Q: What does N12 give for a P_S center in Y2S2Se in Immm, orthorhombic (1 in 14) (remark: doubtful: it includes the strain energy of another functional's geometry)?
A: The substitution energy is 3.2 eV.